compound; case; theory; monoclinic angle [degrees]; volume per cation site [Å³]
Gd/Nb co-substituted ZrO2 (monoclinic, P21/c) with cation fractions of 12.5% and 12.5%, respectively; zero external stress, random alloy modelled by one Zr24Gd4Nb4O64 SQS; r2SCAN+rVV10; 98.8; 35.35
monoclinic (P21/c) ZrO2 with La on 6.25% of the cation sites, compensating vacancies on 1.56% of the O sites and uncompensated vacancies on 1.56% of the O sites; stress-free, one quasi-random Zr30La2O62 cell; r2SCAN+rVV10; 98.4; 35.45
Ba/Nb co-substituted HfO2 (monoclinic, P21/c) with cation fractions of 3.12% and 6.25%, respectively; zero external stress, random alloy modelled by one Hf29Nb2BaO64 SQS; r2SCAN+rVV10; 98.9; 34.51
Sn-doped m-ZrO2 (space group P21/c), 6.25 cat.% Sn, with uncompensated O vacancies at 1.56% of O sites; zero external stress, random alloy modelled by one Zr30Sn2O63 SQS; r2SCAN+rVV10; 98.6; 35.00